DFT results

BEEF-vdW gives orthorhombic perovskite sodium manganese trifluoride a stiffness matrix element C33 of 88.4 GPa, a stiffness matrix element C44 of 23.1 GPa and a stiffness matrix element C66 of 25.0 GPa.